Task: estimate the r²SCAN result for nickel monophosphide in Pbca (remark: the crystal is unstable).
Answer: energy given off on taking up solid S 0.42 eV per S atom

Task: estimate the r²SCAN result for PdNiB in Pmn2₁ (remark: the crystal is unstable).
Answer: energy given off on taking up solid S 0.80 eV per S atom